rev-vdW-DF2 run on bond cleavage in Ta(NH₃)Cl* yielding Ta(NH₃)* + Cl* on ε-TaN(101̄1) terminated by N atoms finished: Ta-Cl distance in the transition state (breaking bond) = 3.16 Å, magnitude of the transition state's imaginary frequency (rigid slab) = 76 cm-1, net Bader charge on the adsorbate in the transition state = 0.51 e, zero-point correction to the forward barrier = -0.02 eV
rev-vdW-DF2 run on the reaction Al(C2H5)2* + Ta(CH3)3Cl2* → Al(C2H5)2Cl* + Ta(CH3)3Cl* on Al-terminated Al3Ta(110) finished: Ta-Cl distance in the transition state (breaking bond) = 3.00 Å, Al-Cl distance in the transition state (forming bond) = 3.74 Å, magnitude of the transition state's imaginary frequency (rigid slab) = 68 cm-1, net Bader charge on the adsorbate in the transition state = -1.99 e, zero-point correction to the forward barrier = 0.05 eV